When the (110) surface of copper(I) perrhenate (CuReO4) [Pnma] is calculated with r2SCAN+U+rVV10, the ionization energy is 6.09 eV.
When the (001) surface of Rb2Cu2ThS4 [C2/m] is calculated with r²SCAN, the ionization energy is 1.61 eV.
When the (100) surface of SrAg2O4 [P42/mmc] is calculated with r²SCAN, the ionization energy is 4.50 eV.
We ran r2SCAN+U+rVV10 on the (110) surface of Ti2VO6 [P42/mnm] and found that its ionization energy is 6.16 eV.
We ran r²SCAN on the (01-11) surface of ZnBe2N2 [P-3m1] and found that its ionization energy is 3.99 eV.
We ran r²SCAN on the (100) surface of CdZn3(NH2)2F6 [Pmn21] and found that its ionization energy is 6.47 eV.
When the (100) surface of CsCu2VTe4 [Pma2] is calculated with r²SCAN, the ionization energy is 2.49 eV.
We ran r2SCAN+U+rVV10 on the (0001) surface of Cs2Cu3O4 [R-3m] and found that its ionization energy is 2.19 eV.
We ran r²SCAN on the (2-10) surface of Ba24BeHf5O36 [P-1] and found that its ionization energy is 3.36 eV.
We ran r²SCAN on the (10-10) surface of beryllium tungstate (BeWO4) [P63mc] and found that its ionization energy is 8.26 eV.
When the (11-28) surface of LiSr2AsSe [P63/mmc] is calculated with r2SCAN+rVV10, the ionization energy is 3.77 eV.
We ran r²SCAN on the (001) surface of NaLa(O2)2 [P-1] and found that its ionization energy is 5.13 eV.
When the (001) surface of tetragonal bismuth oxychloride [P4/nmm] is calculated with r²SCAN, the ionization energy is 7.78 eV.
When the (100) surface of La2BN3 [P21/c] is calculated with r²SCAN, the ionization energy is 2.90 eV.
When the (130) surface of BaCuScS3 [Cmcm] is calculated with r²SCAN, the ionization energy is 4.03 eV.
When the (100) surface of GeSiS3 [P21/c] is calculated with r²SCAN, the ionization energy is 6.06 eV.